Simulation summary

CdCu2GeS3Te [Cm], antimony atom occupying a germanium lattice site by DFT-HSE06 => transition level above valence band (+1/0) 0.73 eV, transition level below conduction band (+1/0) 0.47 eV, transition level above valence band (0/-1) 0.97 eV, transition level below conduction band (0/-1) 0.23 eV
Ba3Bi2O9Te [P-3c1], (10-10)-oriented surface, terminated by O over BaBi by DFT-r2SCAN => outer atoms move out from slab middle (O) -0.26 Å
LuO4Y [Cm], (1 0 0)-oriented surface, terminated by O over O and Lu by DFT-r2SCAN => work function 6.60 eV
ordered W0.5Mo0.5S2 [Amm2], molybdenum self-interstitial, under the most favorable growth conditions for the defect by r2SCAN+rVV10 with HSE06 band edges => formation energy with Fermi level at valence band top (charge +3) 3.15 eV, formation energy with Fermi level at valence band top (charge +2) 2.87 eV, formation energy with Fermi level at valence band top (charge +1) 3.14 eV, formation energy with Fermi level at valence band top (charge 0) 4.09 eV, formation energy with Fermi level at valence band top (charge -1) 5.36 eV, formation energy with Fermi level at valence band top (charge -2) 7.03 eV
AlBa3O5 [I4/mcm], (1 1 0)-oriented surface, terminated by 2 O over Ba2Al2O4 by DFT-r2SCAN => work function 5.71 eV
monoclinic HfO2 [P21/c], Zr on Hf's site next to interstitial F by PBE0 (remark: the host may rearrange around Zr_Hf–F_i(0); Zr_Hf–F_i can rearrange into a lower defect; the host may rearrange around F_i(0); F_i can rearrange into a lower defect) => binding energy (positive if they attract) (Zr_Hf(0) + F_i(0) → Zr_Hf–F_i(0)) 0.05 eV
B2C2Er [P4/mbm], (0 0 1)-oriented surface, terminated by a half-occupied layer of Er over B2C2 by DFT-r2SCAN => outer atoms move out from slab middle (Er) -0.14 Å
ordered Ga0.25Al0.75N [Pm], (0 0 1)-oriented surface, terminated by AlN over AlN and AlN, from the bulk band edges by DFT-HSE06 => ionization potential 6.60 eV
Cd3SeTe2 [Cc], (0 0 1)-oriented surface, terminated by 2 Cd over Te2Se and, on the other side, terminated by Cd over Te2Se by r2SCAN+rVV10 => mean surface energy 0.61 J/m², mean tensile surface stress averaged over directions 0.5 N/m
4H-CSi [P6_3mc], interstitial fluorine complexed with interstitial fluorine by DFT-HSE06 => binding energy (positive if they attract) (F_i(-1) + F_i(+1) → F_i–F_i(0)) 1.70 eV, binding energy (positive if they attract) (F_i(-1) + F_i(-1) → F_i–F_i(-2)) -0.43 eV
LiBH4·H2O [P2_1/c], (1 0 0)-oriented surface, terminated by H over H and H, from the bulk band edges by DFT-HSE06 => ionization potential 8.07 eV
CrFeMgO4 [Imma], (1 0 1)-oriented surface, terminated by a half-occupied layer of Fe over Mg, from the bulk band edges by DFT-HSE06 => ionization potential 4.74 eV
huntite-type Al3B4HoO12, magnesium atom occupying an aluminum lattice site by r2SCAN with HSE06 band edges (remark: further charges may be stable) => emission width at 300 K (electron capture at charge 0) 0.91 eV
Bi2O21S6 [P-1], interstitial lithium, under the most favorable growth conditions for the defect by r2SCAN+rVV10 with HSE06 band edges => formation energy with Fermi level in mid gap 0.77 eV
Ba2MgSi2O7 [P-421m], P on Si's site, in the growth that favours it most by r2SCAN with HSE06 band edges (remark: further charges may be stable) => formation energy with Fermi level in mid gap -0.05 eV
forsterite (Mg2SiO4) [Pnma], Pr on Mg's site, site 4c at 0.22 0.25 0.49, in the growth that favours it most by r2SCAN with HSE06 band edges (remark: further charges may be stable) => formation energy with Fermi level at valence band top (charge +1) -2.69 eV, formation energy with Fermi level at valence band top (charge -1) 9.95 eV